formula & symmetry & functional & E_f [eV/atom] \\
\hline
Au4InBi & R3, #146 & r²SCAN & -0.04 \\